Task: estimate the PBEsol result for a neutral Sn-site vacancy (V_Sn) in Na2HgSn [No. 216] (32-atom supercell, referenced to the pure elements).
Answer: ΔE_f 0.7 eV

Q: What does vdW-DF-cx give for the (1 0 0) surface plane of WMoSi4 [No. 65] (d_slab = 11.2 Å)?
A: The workfunction is 4.4 eV.